DFT-r2SCAN predicts that V2AlSe4 (Fd-3m, cubic) has a mean Bader basin volume (Al) of 6.6 Å³, a mean Bader basin volume (V) of 11.2 Å³ and a mean Bader basin volume (Se) of 30.1 Å³.

DFT-r2SCAN gives Rb2U3O14Se2 (P-1, triclinic) a mean Bader basin volume (Rb) of 27.1 Å³, a mean Bader basin volume (U) of 14.4 Å³, a mean Bader basin volume (Se) of 18.5 Å³ and a mean Bader basin volume (O) of 16.6 Å³.